First-principles data

At the HSE level, the (100) surface of Mg4ZnSe5 (space group I-4m2) (4.1 Å film) shows an electron affinity of 3.04 eV.

At the vdW-DF3-opt1 level, the (1 0 1) face of Ba₃Sr₄ intermetallic (space group I4/mmm, no. 139) (film 9.5 angstroms in thickness) shows a density of states N(E) averaged over approximately EF ± 0.2 eV of 1.615 states/eV per atom.

According to HSE, the (1 1 0) face of Co₂PtNi₂ intermetallic (space group I4/mmm, no. 139) (film 7.3 angstroms in thickness) (remark: doubtful: the run may have ended in a false, metastable or unconverged electronic or spin state) has a density of states N(E) averaged over approximately EF ± 0.2 eV of 0.217 states/eV per atom, a near-EF spin polarization of 13.70 % and a highest spin magnetic moment among all atomic sites of 2.295 μB.

At the GGA-PBEsol level, Al replacing Ga (5-fold site) in barium zinc gallium germanide (Ba₂Zn₄Ga₃Ge) (space group C222, no. 21) (1 out of 9) shows a substitution energy E_sub of 0.39 eV.

At the MS-B86bl level, a 2D sheet of tantalum tungsten selenide (Ta₄WSe₁₀) (space group Cm, no. 8) (thickness of 2 layers) shows a density of states N(E) averaged over approximately EF ± 0.2 eV of 0.483 states/eV per atom.

According to GGA-PBEsol, S replacing C (site 2 of 3) in zirconium tantalum carbide (Zr₄Ta₂C₅) (space group C2/m, no. 12) (1 out of 15) has a density of states N(E) averaged over approximately EF ± 0.4 eV of 0.296 states/eV per atom.

According to GGA-PBEsol, the (1 1 0) face of TiMo₃ intermetallic (space group Fm3̄m, no. 225) (film 6.6 angstroms in thickness) has an electron work function of 4.68 eV.

At the optPBE-vdW level, ThCs₂H₂S₄(1 1 0) (space group P1̄, no. 2) (film 13.1 angstroms in thickness) shows an electron affinity of 2.32 eV.